Simulation summary

| crystal | symmetry | system | method | result |
|---|---|---|---|---|
| orthorhombic ScOCl | #59 | 2D sheet, thickness 1 layer | r²SCAN+rVV10 | formation enthalpy -3.31 eV per atom |
| tetragonal HfGaAl₂ | #139 | neutral Hf-site vacancy, 36-atom supercell | PBEsol | D(E) averaged from about 0.4 eV below to about 0.4 eV above EF 0.353 states/eV per atom |
| monoclinic Ag₂Ga₂Se₃Po | #5 | Cl on the Se site (site 1 of 2), 1 in every 12 substituted | HSE06 | theoretical widest band gap in the vicinity of the Fermi level 0.826 eV; theoretical E_gap (HOMO-LUMO) 0.000 eV |
| orthorhombic Ca₂Ir₃NiGe₄ | #21 | In on the Ge site (site 1 of 3), 1 in every 12 substituted | r2SCAN | D(E) averaged from about 0.4 eV below to about 0.4 eV above EF 0.524 states/eV per atom |